Calculated properties

ωB97M-V/C-PCM//B3LYP-D4 run on reaction with liquid water that breaks the Ge–N bond in a Ge(OH)3-NH2 cluster representing the oxidized surface of germanium nitride, 3 further explicit waters, in pure water, associative path (remark: this method missed its lab check) finished: Gibbs free energy of activation ΔG‡ at 25 °C for the greatest climb from the reactants or any previously reached minimum = 42.9 kJ/mol, log10 of the per-bond transition state theory rate in s⁻¹ at 25 °C in pure H2O = 5.3
RPBE on rescaled rev-vdW-DF2 geometries run on O in place of one N atom 4.8 Å below the N-terminated ε-TaN(10-11) surface (remark: the same calculation in rev-vdW-DF2 missed its lab check on pure metals) finished: substitution energy (O taken from gaseous H2O minus H2, N returned to gaseous NH3 minus 3/2 H2) = 0.57 eV
rev-vdW-DF2 run on molybdenum (321) surface with adsorbed HCOO, 1.11 nm² cell finished: average formation energy per adsorbate at a coverage of 0.9 nm⁻², relative to gas-phase H2O, CH4 and H2 = -0.43 eV, average formation energy per adsorbate at a coverage of 2.7 nm⁻², relative to gas-phase H2O, CH4 and H2 = -0.47 eV, average formation energy per adsorbate at a coverage of 3.6 nm⁻², relative to gas-phase H2O, CH4 and H2 = -0.37 eV, average formation energy per adsorbate at a coverage of 5.4 nm⁻², relative to gas-phase H2O, CH4 and H2 = -0.20 eV, average formation energy per adsorbate at a coverage of 8.1 nm⁻², relative to gas-phase H2O, CH4 and H2 = 0.17 eV, average formation energy per adsorbate at a coverage of 9.0 nm⁻², relative to gas-phase H2O, CH4 and H2 = 0.36 eV
r2SCAN meta-GGA run on (H2)_i in amorphous In–Ga–Zn–O (In:Ga:Zn = 1:1:4), Fermi level at the conduction band minimum, against H2 gas (remark: a learned potential made the glass; not checked against measurements) finished: site-to-site standard deviation of the formation energy E_f of undissociated H2 beside voids (charge 0) = 0.14 eV
LC-ωPBE-D3(BJ)/SMD//B3LYP-D4 run on oxidative reaction of CH3C(O)OOH with the Si–H bond of Si(SiH3)2F–H (a molecular model of silicon) in aqueous medium, 3 further explicit waters, etchant at 1 mol/L, multistep oxidation (remark: this method missed its lab check) finished: ΔGRC relative to isolated reactants (T = 25 °C) = 24.3 kJ/mol, free energy of TS1 with respect to the isolated reactants at 25 °C (Si–O formation with 2 H transfers) = 39.6 kJ/mol, ΔG of the adduct intermediate with respect to the separate reactants at 25 °C = 39.0 kJ/mol, G_rel of TS2 (H–O formation + Si–H scission + O–O scission + H transfer, 25 °C, zero at isolated reactants) = 102.2 kJ/mol, Gibbs energy ΔG of the post-reactive complex relative to the reactants at infinite separation (25 °C) = -424.1 kJ/mol
ωB97M-V//ωB97X-D3(BJ) run on gas-phase dissociation TeCl(NHMe)⁺ → TeCl + NHMe⁺ (rearranged) (remark: not checked against measurements) finished: D(0 K) = -0.05 eV
HISS run on O vacancy near the Al2O3/4H-SiC(0001) interface, 5.4 Å into the amorphous Al2O3 from interface 1, the Si face, (0001), of 4H-SiC against Al2O3, at a site bonded to 3 Al (remark: one site in one model; a metastable level in HSE06; includes a wider rearrangement of the stack; a lower structure may be missing; the same calculation in HSE06 missed its lab check) finished: ε(+2/+1) − E_VBM, 4H-SiC = 1.34 eV
HSE06-D3(BJ)//r²SCAN+rVV10 run on chlorine-passivated silicon (001) surface with 2×1 periodicity, reaction SiH4(g) + Cl* → H* + SiH3Cl(g) (exchange with a surface group; the two bonds swap partners) at a surface Si atom, 2.36 nm² cell (remark: not checked against measurements; includes a rearrangement after desorption) finished: energy required to desorb the gaseous product = 0.02 eV